Simulation summary

Crystal; Space group; Case; Functional; Remark; Calculated smallest direct gap [eV]
Cd4Pb3S6Se; R3m; -; PBEsol; -; 1.212
C7H5P; Pc, no. 7; -0.5% uniaxial strain along [010]; r2SCAN0; doubtful: the cell may not be fully relaxed; 5.019
GaSCl; R3m, no. 160; -; TASK; -; 4.145
BiBaSe2F; P4/nmm, no. 129; -; WC; -; 0.550